DFT results

* Bi2NiCoO6 (space group P21/c): r2SCAN+U volume magnetization μ<sub>0M</sub> 0.13 T, spin polarisation at the Fermi level 32 %
* Sc<sub>3</sub>Ir<sub>2</sub>Cu (space group #123): r2SCAN real part of the relative permittivity at 633 nm -6.6, imaginary part of the dielectric constant at a wavelength of 633 nm 12